DFT results

Calculations on ZnInGeAs₃ (Cm) with MACE-MPA-0 (machine-learned potential) yield a mean atomic volume of 25.6 Å³ per atom.
With rev-vdW-DF2, we obtain for Sn₃Sb₆Te₁₁Se (Cm) a mean atomic volume of 32.2 Å³ per atom.